Computed values

We ran PBEsol on r²SCAN geometries on In in solid solution in titanium disilicide (Fddd) (chemical potentials bounded by the elemental phases or spontaneous vacancy formation, competing compounds not considered) (remark: the same calculation in r2SCAN missed its lab check) and found that its equilibrium activation energy Q for diffusion via Si vacancies in the Ti-rich limit, measured from its lowest-energy site is 2.47 eV and its activation energy for Si-vacancy-mediated diffusion at equilibrium under Si-rich conditions, referenced to the most stable site is 3.47 eV.
We ran optB86b-vdW on r²SCAN geometries on Au in solid solution in nickel monosilicide (Pnma) (chemical potentials bounded by the elemental phases or spontaneous vacancy formation, competing compounds not considered) (remark: the same calculation in r2SCAN missed its lab check) and found that its equilibrium activation energy Q for diffusion via Si vacancies in the Ni-rich limit, measured from its lowest-energy site is 2.15 eV and its activation energy for Si-vacancy-mediated diffusion at equilibrium under Si-rich conditions, referenced to the most stable site is 3.82 eV.
When Mg in solid solution in cobalt disilicide (Fm-3m) (chemical potentials bounded by the elemental phases or spontaneous vacancy formation, competing compounds not considered) is calculated with optB86b-vdW on r²SCAN geometries (remark: the same calculation in r2SCAN missed its lab check; this route is in doubt), the equilibrium activation energy Q for diffusion via Si vacancies in the Co-rich limit, measured from its lowest-energy site is 2.97 eV and the activation energy for Si-vacancy-mediated diffusion at equilibrium under Si-rich conditions, referenced to the most stable site is 3.64 eV.